DFT results

| Crystal | Space group | Functional | Result |
|---|---|---|---|
| Nb5Se4 | I4/m, #87 | r²SCAN | real relative permittivity (n² − k²) at 633 nm 0.46; imaginary dielectric function ε2(633 nm) 19 |
| C14H17N3S | P-1, #2 | r²SCAN+rVV10 | hole effective mass at 14° from [1−1−1] 3.2 m0; hole effective mass at 14° from [110] 14 m0; hole effective mass at 8° from [1−11] 27 m0 |